DFT results

Task: estimate the DFT (r2SCAN) result for VMoP2 (No. 194).
Answer: computed bandgap energy 0.00 eV

Task: estimate the hybrid DFT (HSE06) result for NaLiV2S4 (P-3m1).
Answer: computed bandgap energy 0.87 eV

Task: estimate the MS-B86bl result for ScZrP2 (No. 227).
Answer: computed bandgap energy 0.00 eV

Q: What does hybrid DFT (HSE06) give for SrRhAs (No. 198)?
A: The computed bandgap energy is 0.00 eV.

Q: What does DFT (r2SCAN) give for Ba2Ir3O8 (No. 12) (+2.4% biaxial strain in the (001) plane)?
A: The computed bandgap energy is 0.00 eV.

Task: estimate the DFT (PBEsol) result for Ta2B (I4/mcm).
Answer: computed bandgap energy 0.00 eV
In the lab, Ta2B (I4/mcm) shows a band gap of 0 eV (C16 (Al2Cu type), a metal, no gap).

Q: What does AM05 give for Zr2BiN (No. 194)?
A: The computed bandgap energy is 0.00 eV.

Task: estimate the hybrid DFT (HSE06) result for Ta2Zn (No. 69).
Answer: computed bandgap energy 0.00 eV

Task: estimate the LDA (VWN) result for PbSnS2 (No. 38) (-0.5% biaxial strain in the (001) plane).
Answer: computed bandgap energy 0.36 eV
As measured, unstrained PbSnS2 (Pnma) has an optical gap of 1.05 eV.

Q: What does HSEsol give for CoFe8Pt3 (No. 10)?
A: The computed bandgap energy is 0.00 eV.

Q: What does hybrid DFT (HSE06) give for KAu3S2 (R-3m)?
A: The computed bandgap energy is 0.00 eV.

Q: What does r²SCAN+D3(BJ)-ATM give for C3H9ISn (No. 11)?
A: The computed bandgap energy is 4.34 eV.

Q: What does DFT (PBEsol) give for Hg2Ge2PAs3 (C2)?
A: The computed bandgap energy is 0.00 eV.

Q: What does DFT (PBEsol) give for Hg5S3Se2 (No. 8) (+2.4% uniaxial strain along [010])?
A: The computed bandgap energy is 0.00 eV.

Task: estimate the MGGAC result for C2H6O2S (No. 63).
Answer: computed bandgap energy 7.56 eV

Q: What does hybrid DFT (HSE06) give for CoPd2 (No. 12) (no spin)?
A: The computed bandgap energy is 0.00 eV.